We ran r2SCAN+U on ZrV3O9 (Cc) and found that its computed minimum direct band gap is 0.76 eV and its computed band gap with SOC is 0.60 eV. We ran DFT-HSE06 on ilmenite MgSnO₃ and found that its computed minimum direct band gap is 4.73 eV and its computed band gap with SOC is 4.51 eV. Experimentally, MgSnO3 (phase not stated) has an optical gap of 3.38 eV (film, direct allowed, spray-deposited from 1:1 Mg:Sn solution, annealed at 500 C, Tauc plot).